First-principles data

- orthorhombic ZrSeCl in Pmmn, #59: r2SCAN+rVV10 calculated band gap E$_{g}$ 0.00 eV